First-principles data

BEEF-vdW on rev-vdW-DF2 geometries gives an ordered monolayer of the amine C10H6F17N (R-NH2 → RNH2*, R = 1H,1H,2H,2H-perfluorodecyl) on clean monoclinic ZrO2(001) (Γ = 3.73 molecules nm⁻², 1/cell) (remark: not checked against measurements; the surface may rebuild to a lower form) a reaction energy per molecule (from the uncoated surface and the gas, negative if favourable) of -1.86 eV.
rev-vdW-DF2 gives an ordered monolayer of the carboxylic acid C19H38O2 (R-COOH → RCOO* + ½ H2, R = octadecyl) on pristine (100) face of TiN (Γ = 3.74 molecules nm⁻², 1/cell) (remark: not checked against measurements) a reaction energy per molecule (from the uncoated surface and the gas, negative if favourable) of -3.74 eV, a reaction energy per area (from the uncoated surface and the gas, negative if favourable) of -14.0 eV/nm² and a work function of the uncoated surface of 3.20 eV.
r2SCAN+rVV10 on rev-vdW-DF2 geometries gives an ordered monolayer of the phosphonic acid C6H7O3P (R-PO(OH)2 → RPO3* + H2, R = phenyl) on bare Ni(111) (4.81 molecules per nm², 2 per cell) (remark: not checked against measurements) a reaction energy per molecule (from the uncoated surface and the gas, negative if favourable) of -1.72 eV and a work function of the uncoated surface of 5.03 eV.
BEEF-vdW on rev-vdW-DF2 geometries predicts that an ordered monolayer of the phosphonic acid C12H24F3O3P (R-PO(OH)2 → RPO3H* + ½ H2, R = 12,12,12-trifluorododecyl) on bare Ta(110) (3.72 molecules per nm², 2 per cell) (remark: not checked against measurements) has a reaction energy per molecule (from the uncoated surface and the gas, negative if favourable) of -3.52 eV and a work function of the uncoated surface of 5.00 eV.